Simulation summary

## hydroxylated α-cristobalite SiO2(101) (single silanols, 4.9 OH/nm²), gain peak (mostly the bend of OH bonded to Al and Si) in the infrared difference spectrum (after less before, reacting groups only, field normal to the surface, 20 cm-1 line width) of the step O-SiMe3* + AlMe3 → O-AlMe2* + SiMe4 (earlier: SiMe3(NMe2) binds at O-H and loses NMe2 as HNMe2), computational cell 1.6 nm² in area
r2SCAN+rVV10 results
remark: such values missed their lab check in r2SCAN+rVV10; the product may have lower forms
harmonic wavenumber: 1172 1/cm